Computed values

Crystal  Case  Theory  Remark  Arrhenius E_a of the reaction from the adsorbed state at 250 °C [eV]  Decadic logarithm of the rate coefficient in s⁻¹ for reaction out of the adsorbed state at 250 °C  log k_b (base 10, backward reaction, s⁻¹) at 250 °C  log10 γ (γ = reaction probability per collision) at 250 °C
a-SiO2 slab with 4.1 surface OH per nm²  reaction O-H* + Ru(EtCp)2 → O-Ru(EtCp)* + EtCpH (Ru(EtCp)2 = bis(ethylcyclopentadienyl)ruthenium) at a full inhibitor layer of (3-aminopropyl)triethoxysilane (bound by APTES + H* → SiC7H18NO2* + C2H6O; 1.4 per nm²), 1.45 nm² slab cell, gas phase at 10 Pa  transition-state theory on optB88-vdW//r²SCAN+rVV10  not checked against measurements; an unconfirmed saddle; one patch of a glass that a learned potential made; the slab has a lower form; with estimated vibrations  2.55  -13.5  6.7  -22.0